Calculated properties

alpha-cristobalite SiO2 (101) surface, single silanol coverage 4.9 /nm², reaction O-Co(iPr-amd)* + HCOOH → O-Co(O2CH)* + HiPr-amd (co-reactant's ligand exchange; following O-H* + Co(iPr-amd)2 → O-Co(iPr-amd)* + HiPr-amd; the grafted Co is bonded to one O and one OH of the surface; iPr-amd = N,N'-diisopropylacetamidinato), cell cross-section 1.63 nm² parallel to the surface by rev-vdW-DF2//r2SCAN+rVV10 (remark: not checked against measurements; the reference surface isn't in its lowest form; the reference surface relaxed to a lower form) → adsorption energy before reaction (negative if bound) -0.68 eV, reaction energy ΔE, separated reactants → separated products 0.34 eV, reaction energy for the lowest-energy site found, between separated reactants and separated products 0.09 eV, energy of reaction from isolated reactants to adsorbed products, before any product desorbs -1.31 eV, energy cost of desorbing the gaseous product from the surface 1.64 eV